{"formula": "YZn3N3", "sg": "P63/mmc", "xc": "HSE06", "calculated band gap Eg [eV]": 1.9}
{"formula": "Bi2AlSc6", "sg": "P-62m", "xc": "r2SCAN", "magnetic moment at the Al site [μ_B]": -0.08}
{"formula": "InSc2Y", "sg": "P4/mmm", "xc": "r2SCAN", "magnetic moment at the Y site [μ_B]": 0.30, "magnetic moment at the Sc site [μ_B]": 0.53, "magnetic moment at the In site [μ_B]": -0.08}
{"formula": "V(SO4)2", "sg": "C2/m", "xc": "r2SCAN+U+rVV10", "⟨q_Bader⟩(V) [e]": 2.26, "⟨q_Bader⟩(S) [e]": 4.01, "⟨q_Bader⟩(O) [e]": -1.28}
{"formula": "Zn2PtCo", "sg": "Fm-3m", "xc": "r2SCAN", "Drude plasma frequency [eV]": 5.45, "rms band velocity at the Fermi level [×10⁵ m/s]": 7.55, "ρλ [×10⁻¹⁶ Ω m²]": 12.9}
{"formula": "Mg6GaSn", "sg": "Amm2", "xc": "r2SCAN", "imaginary part of the interband dielectric function at 3 eV": 6.1, "imaginary part of the interband dielectric function at 5 eV": 1.1}
{"formula": "Sn2PtRhSr", "sg": "P4/nmm", "xc": "r2SCAN", "worst-axis ρ0λ [×10⁻¹⁶ Ω m²]": 40.3}
{"formula": "Zn3Au6Ca2", "sg": "R-3c", "xc": "r2SCAN", "real part of the relative permittivity at 633 nm": -11, "absorptive part ε2 of the complex permittivity for 633 nm light": 17}
{"formula": "RuCoYB2", "sg": "I-4m2", "xc": "r2SCAN", "enthalpy of formation [eV atom⁻¹]": -0.5}
{"formula": "Al3Co2Y", "sg": "P6/mmm", "xc": "r2SCAN", "enthalpy of formation [eV atom⁻¹]": -0.5}
{"formula": "RePbO4Cl", "sg": "Pmn2_1", "xc": "r2SCAN", "average electron effective mass [m_0]": 4.60}
{"formula": "rhombohedral BFO", "xc": "r2SCAN+U shifted to the HSE06 gap", "lowest photon energy with direct absorption coefficient α_dir ≥ 1 μm⁻¹ [eV]": 3.48, "calculated energy difference ΔE (absorption onset minus band gap) [eV]": 0.05, "lowest photon energy with direct absorption coefficient α_dir ≥ 10 μm⁻¹ [eV]": 3.63, "α_direct at λ = 589 nm [per μm]": 0.00, "ideal solar conversion efficiency of a 0.5 micron thick PV cell without phonon-assisted absorption [%]": 1.3}
{"formula": "ordered LaSb0.75As0.25", "sg": "Cmmm", "xc": "r2SCAN+rVV10", "imaginary part of the interband dielectric function at 0.5 eV": 7.2, "imaginary part of the interband dielectric function at 0.75 eV": 12, "imaginary part of the interband dielectric function at 1 eV": 11, "imaginary part of the interband dielectric function at 1.25 eV": 11, "imaginary part of the interband dielectric function at 1.5 eV": 11, "imaginary part of the interband dielectric function at 2 eV": 8.4}
{"formula": "Al7Au3Tm", "sg": "R-3c", "xc": "r2SCAN", "Drude plasma frequency [eV]": 3.53, "rms band velocity at the Fermi level [×10⁵ m/s]": 6.88, "ρλ [×10⁻¹⁶ Ω m²]": 28.7, "ωp,min [eV]": 2.14, "max. plasma freq. [eV]": 4.05, "best-axis ρλ [×10⁻¹⁶ Ω m²]": 22.5}
{"formula": "YMgCuAu", "sg": "F-43m", "xc": "r2SCAN", "⟨q_Bader⟩(Y) [e]": 1.68, "⟨q_Bader⟩(Mg) [e]": 1.53, "⟨q_Bader⟩(Cu) [e]": -1.12, "⟨q_Bader⟩(Au) [e]": -2.08}
{"formula": "Pd2Sr3As3", "sg": "Cmcm", "xc": "r2SCAN+rVV10", "imaginary part of the interband dielectric function at 0.5 eV": 17, "imaginary part of the interband dielectric function at 0.75 eV": 5.3, "imaginary part of the interband dielectric function at 1 eV": 4.5, "imaginary part of the interband dielectric function at 1.25 eV": 5.2, "imaginary part of the interband dielectric function at 1.5 eV": 6.4, "imaginary part of the interband dielectric function at 2 eV": 11}
{"formula": "Al3SnB4O12", "sg": "R32", "xc": "r2SCAN", "Al 3p electron count per atom (filled states)": 0.7, "normalized first moment of the occupied Al 3p projected density of states about the VBM [eV]": -6.64, "Sn 5s electron count per atom (filled states)": 1.4, "normalized first moment of the occupied Sn 5s projected density of states about the VBM [eV]": -5.36, "Sn 5p electron count per atom (filled states)": 0.9, "normalized first moment of the occupied Sn 5p projected density of states about the VBM [eV]": -5.83}
{"formula": "BaCe2NiS5", "sg": "I4/mcm", "xc": "r2SCAN", "effective mass of electrons in the (001) plane [m_0]": 5.2}
{"formula": "CaSbF6", "sg": "R-3", "xc": "HSE06", "calculated band gap Eg [eV]": 1.5}
{"formula": "Pt2Ni8Fe", "sg": "C2/m", "xc": "r2SCAN", "enthalpy of formation [eV atom⁻¹]": -0.1}
{"formula": "Ni2Ca3O7", "sg": "Cmc2_1", "xc": "r2SCAN+U", "elastic modulus c44 [GPa]": 76.2, "elastic modulus c55 [GPa]": 74.5, "elastic modulus c66 [GPa]": 72.4}
{"formula": "Al3Pt2La", "sg": "C2/m", "xc": "r2SCAN", "La-5d N(EF) per eV per La atom": 0.70, "La-4f N(EF) per eV per La atom": 0.085, "Pt-5d N(EF) per eV per Pt atom": 0.20, "Al-3p N(EF) per eV per Al atom": 0.37}
{"formula": "RuCrGaO6", "sg": "P4_2nm", "xc": "r2SCAN+U", "elastic modulus c11 [GPa]": 296, "elastic modulus c12 [GPa]": 223, "elastic modulus c13 [GPa]": 165, "elastic modulus c33 [GPa]": 461, "elastic modulus c44 [GPa]": 120, "elastic modulus c66 [GPa]": 214}
{"formula": "Cs7O", "sg": "P-6m2", "xc": "r2SCAN", "enthalpy of formation [eV atom⁻¹]": -0.4}
{"formula": "C10H20N4O4S", "sg": "P-1", "xc": "r2SCAN+rVV10", "elastic modulus c11 [GPa]": 20.4, "elastic modulus c12 [GPa]": 15.2, "elastic modulus c13 [GPa]": 16.5, "elastic modulus c22 [GPa]": 43.7, "elastic modulus c23 [GPa]": 40.2, "elastic modulus c33 [GPa]": 65.5}
{"formula": "Mg2TaNi3Sb3", "sg": "Cc", "xc": "r2SCAN + SOC", "hole-band spin splitting [meV]": 32, "spin-splitting coefficient αVB [eV Å]": 0.45, "conduction-band spin splitting [meV]": 11}
{"formula": "Ac2PbS4", "sg": "I-42d", "xc": "r2SCAN+rVV10", "enthalpy of formation [eV atom⁻¹]": -2.0}
{"formula": "Cu2PuCl6", "sg": "P21/c", "xc": "r2SCAN+U+rVV10", "normalized first moment of the occupied Cl 3p projected density of states about the VBM [eV]": -2.95}
{"formula": "ScZrAs2", "sg": "I41/amd", "xc": "r2SCAN", "worst-axis ρ0λ [×10⁻¹⁶ Ω m²]": 23.8}
{"formula": "ZrNb2Ru3", "sg": "Cmmm", "xc": "r2SCAN", "reflectance at 450 nm [%]": 59, "reflectance at 550 nm [%]": 56, "reflectance at 633 nm [%]": 53, "reflectance at 650 nm [%]": 52}
{"formula": "TcK3O3", "sg": "Cmcm", "xc": "r2SCAN", "enthalpy of formation [eV atom⁻¹]": -1.5}
{"formula": "ZrEr3Na3S8", "sg": "R-3m", "xc": "r2SCAN shifted to the HSE06 gap", "refractive index n (λ → ∞)": 2.29, "ion-clamped dielectric constant": 5.23, "refractive index n (λ = 589 nm)": 2.43, "static electronic birefringence": 0.173, "birefringence at 589 nm": 0.228, "lowest photon energy with direct absorption coefficient α_dir ≥ 1 μm⁻¹ [eV]": 2.92}